Simulation summary

With r²SCAN, we obtain for NiAu7 in Fm-3m an enthalpy of formation of 0.07 eV/atom.
Calculations on zinc titanium nitride in I-42d with r²SCAN yield an electron DOS mass m_de of 0.74 mₑ, a conduction-band effective DOS at room temperature of 1.6e+19 per cm³, a ΔE to next CB of 1.29 eV, an effective mass of holes of 1.1 mₑ, a m*_DOS,h of 2.7 mₑ and an effective DOS N_v (T = 300 K) of 1.1e+20 per cm³.
Calculations on LuTiO3Br in C2/m with r²SCAN yield a theoretical minimum vertical gap between the valence and conduction bands of 3.12 eV.
Calculations on CaAlNpO6 in P-31c with r²SCAN yield a theoretical VBM–CBM gap of 1.22 eV.